Calculated properties

[PBEsol] (001)-oriented B1 indium mononitride surface, 7.0-Å-thick slab: vacuum work function = 4.32 eV
[LDA] orthorhombic Ge3Si3N8 [Imm2]: hole effective mass mh* harmonically averaged over directions = 0.737 m0
[PBE] (100)-oriented C54 titanium disilicide surface [Fddd], 7.1-Å-thick slab: density of electronic states g(E) within roughly 0.2 eV on either side of the Fermi level = 0.623 states/eV per atom
[PBEsol] orthorhombic MgV2O6 (magnesium metavanadate) [Amm2], N_O defect (1-fold site), 1 of 24 replaced: net spin magnetic moment per cell = 1 Bohr magnetons, largest local spin magnetic moment μ_spin = 0.447 Bohr magnetons